Compound, Symmetry, Case, Method, Remark, Formation energy [eV/atom]
ordered InAs₀.₅P₀.₅, P4/mmm, superlattice with 3/3 periodicity, MACE-MPA-0 (machine-learned potential), -, 0.0
Cu1 La1 Si1 Zn2, Imm2, -, PET-OMat-S (machine-learned potential), -, -0.4
Ge1 Mn1 Mo1 V1, F-43m, -, PET-OMat-S (machine-learned potential), not the ground state, -0.1
TiNb2Cd, P42/mmc, -, r2SCAN-L, doubtful: it includes the strain energy of another functional's geometry, 0.1